{"formula": "ZnGaInO4", "sg": "P2/m, #10", "case": "N_i, Ga and Zn ordered in rows, charge +2, spin 1/2, about Cs symmetry", "xc": "r²SCAN on HSE06 geometries", "total spin population on the Ga atoms [electrons]": 0.00, "total spin population on the In atoms [electrons]": 0.01, "total spin population on the N atoms [electrons]": 0.66, "total spin population on the O atoms [electrons]": 0.32, "total spin population on the Zn atoms [electrons]": 0.01}
{"formula": "GaN", "case": "N_i, charge 0, spin 1/2, about Cs symmetry", "xc": "PBEsol on HSE06 geometries", "total spin population on the Ga atoms [electrons]": 0.10, "total spin population on the N atoms [electrons]": 0.90}
{"formula": "beta-Ga2O3", "sg": "C2/m, #12", "case": "Zn_Ga, charge 0, spin 1/2, on the Ga site with 4 O at a mean 1.84 Å, about Cs symmetry", "xc": "DD-PBE0 on HSE06 geometries", "total spin population on the Ga atoms [electrons]": -0.02, "total spin population on the O atoms [electrons]": 1.00, "total spin population on the Zn atoms [electrons]": 0.01}
{"formula": "wurtzite ZnO", "sg": "P63mc", "case": "Ga on Zn's site next to a vacancy of Zn, charge +1, spin 1, about Cs symmetry", "xc": "hybrid DFT (HSE06)", "total spin population on the Ga atoms [electrons]": 0.00, "total spin population on the O atoms [electrons]": 1.96, "total spin population on the Zn atoms [electrons]": 0.04}
{"formula": "zinc-blende GaP", "sg": "F-43m", "case": "interstitial Ga, charge 0, spin 1/2, about Cs symmetry", "xc": "hybrid DFT (HSE06)", "remark": "this charge is never the stable one; the state is in doubt", "total spin population on the Ga atoms [electrons]": 0.66, "total spin population on the P atoms [electrons]": 0.34}
{"formula": "ZrHfO4", "sg": "Pc, #7", "case": "Ga_Hf, polar orthorhombic phase, Hf and Zr in alternate (001) planes, charge 0, spin 1/2, about C1 symmetry", "xc": "hybrid DFT (HSE06)", "remark": "a lower, rearranged state exists", "total spin population on the Ga atoms [electrons]": -0.01, "total spin population on the Hf atoms [electrons]": -0.01, "total spin population on the O atoms [electrons]": 1.03, "total spin population on the Zr atoms [electrons]": -0.01}
{"formula": "α-quartz SiO2", "sg": "P3221, #154", "case": "(Ga_Si–N_O) defect complex, charge 0, spin 1, about C1 symmetry", "xc": "DD-PBE0 on HSE06 geometries", "total spin population on the Ga atoms [electrons]": 0.00, "total spin population on the N atoms [electrons]": 1.86, "total spin population on the O atoms [electrons]": 0.13, "total spin population on the Si atoms [electrons]": 0.01}
{"formula": "Si", "case": "(Ga_Si–Sn_Si) defect complex, charge 0, spin 1/2, about C3v symmetry", "xc": "DD-PBE0 on HSE06 geometries", "remark": "probably depends on the cell's size", "total spin population on the Ga atoms [electrons]": 0.11, "total spin population on the Si atoms [electrons]": 0.75, "total spin population on the Sn atoms [electrons]": 0.15}